At the r2SCAN meta-GGA level, tetragonal palladium oxide shows an average on-site force constant of Pd of 320 N/m and an average on-site force constant of O of 254 N/m. At the r2SCAN meta-GGA level, rhombohedral GaO₄ScZn in R3m shows a square root of the per-axis mean-square displacement (MSD) of Zn at 298 K of 0.079 Å, a square root of the per-axis mean-square displacement (MSD) of Sc at 298 K of 0.074 Å, a square root of the per-axis mean-square displacement (MSD) of Ga at 298 K of 0.062 Å and a square root of the per-axis mean-square displacement (MSD) of O at 298 K of 0.076 Å. At the r2SCAN+rVV10 and r2SCAN level, triclinic Ba₂GaS₅Y in P-1 shows an averaged LO-phonon energy ELO of 31 meV. According to r2SCAN meta-GGA, monoclinic Ba₂EuNbO₆ in C2/c has a square root of the per-axis mean-square displacement (MSD) of Ba at 0 K of 0.039 Å, a square root of the per-axis mean-square displacement (MSD) of Eu at 0 K of 0.030 Å, a square root of the per-axis mean-square displacement (MSD) of Nb at 0 K of 0.031 Å and a square root of the per-axis mean-square displacement (MSD) of O at 0 K of 0.066 Å. At the r2SCAN meta-GGA level, monoclinic Mg₂O₇Te₂ in Cm (300 K) shows a κL along a of 4.5 W m-1 K-1, a κ_lat (b axis) of 3.2 W m-1 K-1 and a lattice thermal conductivity along the c axis of 3.0 W m-1 K-1. According to r2SCAN meta-GGA, orthorhombic Al₂B₂Ru₃ in Cmmm has a temperature coefficient of resistance (TCR) at 300 K of 0.37 % per K, a 77 K resistivity of 7.0 uOhm cm, a 8 nm wire resistivity at 300 K along the best of three axes of 50 uOhm cm, a current-weighted carrier mean free path ℓ (300 K) of 6.6 nm, a Drude scattering time τ at 300 K of 7.2 fs and an electronic thermal conductivity κe at 300 K estimated using the Wiedemann-Franz law of 18 W m-1 K-1. At the r2SCAN+U level, cubic Cs₂F₆KMo in Fm-3m (remark: without LO-TO splitting) shows a highest phonon wavenumber at q = 0 (without LO–TO splitting) of 524 cm⁻¹. At the r2SCAN+SOC level, p-type carriers in monoclinic Ag₅Ba₂S₆Y in C2/m shows a Seebeck coefficient at 600 K and a carrier concentration of 1e+18 cm⁻³ of 610 μV K⁻¹, a Seebeck coefficient at 600 K and a carrier concentration of 1e+19 cm⁻³ of 413 μV K⁻¹, a Seebeck coefficient at 600 K and a carrier concentration of 1e+20 cm⁻³ of 225 μV K⁻¹ and a Seebeck coefficient at 600 K and a carrier concentration of 1e+21 cm⁻³ of 90 μV K⁻¹. According to r2SCAN meta-GGA, L10 NiCu in P4/mmm has a temperature derivative of thermal pressure in the a direction at 300 K of 7.1 MPa/K, a thermal pressure coefficient along the b axis at 300 K of 7.1 MPa/K and a thermal pressure slope ∂Pth/∂T along c at 300 K of 7.4 MPa/K. At the r2SCAN meta-GGA level, cubic antiperovskite Ca₃GeO in Pm-3m shows a dν/dP of the highest-wavenumber mode of 12.2 cm-1/GPa, a Grueneisen coefficient of the highest-lying vibrational mode of 2.27, a lowest Grüneisen parameter among modes from 50 cm-1 upward of 0.58 and a K of 65 GPa. At the r2SCAN+SOC level, holes in MgS2 in Pa-3 shows a maximum PF/τ at 300 K of 22 ×10¹⁰ W/(m K² s), a maximum PF/τ at 600 K of 48 ×10¹⁰ W/(m K² s) and a maximum PF/τ at 900 K of 70 ×10¹⁰ W/(m K² s). According to r2SCAN+rVV10, rhombohedral Cd₄SeTe₃ in R3m (remark: without LO-TO splitting) has a highest phonon wavenumber at q = 0 (without LO–TO splitting) of 185 cm⁻¹.